A Si atom (in Cl5Si2; bonded to 2 Cl and Si, and to As of the surface) of reacted Si2Cl6 (split into Cl5Si2 (on As) and Cl (on Ga)) on bare GaAs(110) (coverage 0.74 per nm²) was studied in r²SCAN on r²SCAN+rVV10 geometries (remark: other products may be lower), where its ground-state QTAIM charge of Si equals 1.85 e, its Q_Bader of Si (final state, incl. core-hole charge) equals 0.72 e and its Bader electrons gained by the adsorbate upon core-hole creation (overestimates the charge transfer) equals 0.82.

An O atom (bonded to 1 In, 1 Ga and 1 Zn; 3.84 Å from the defect) at an O vacancy with one H 3.5 Å away (charge -1; as H on metal; the missing O was bonded to 1 In, 1 Ga and 1 Zn; the metals nearest to the vacant site are Zn at 1.7 Å, In at 1.9 Å, In at 2.4 Å, Zn at 3.3 Å and In at 3.4 Å) in amorphous In-Ga-Zn oxide (In:Ga:Zn = 2:1:2) was studied in HSE06 on r²SCAN geometries (remark: such values missed their lab check; a learned potential made the glass; it may ionize in a larger cell; metals trap two of the electrons, and in HSE06 such forms are almost never as stable as charge +1), where its ¹⁷O QCC (C_Q) equals 5.56 MHz.